DFT results

Q: What does HSE06 give for Rb2PaU2Se6 (C2/m)?
A: The calculated band gap is 1.0 eV.

Task: estimate the r2SCAN result for W3Mn3B4 (Amm2) (remark: metallic, and in good metals electrons carry most of the heat).
Answer: bulk over shear modulus 1.40, longitudinal sound speed 6.59 km/s, transverse sound speed 3.99 km/s, mean sound speed 4.41 km/s, Debye temperature 604 K and minimum lattice thermal conductivity 1.7 W/(m K)

Task: estimate the r2SCAN result for In3TaHf4 (I4/mmm).
Answer: volume 21 Å³ per atom

Q: What does r²SCAN+rVV10 give for SrPbCl4 (I41/amd)?
A: The mean electron effective mass is 0.94 electron masses.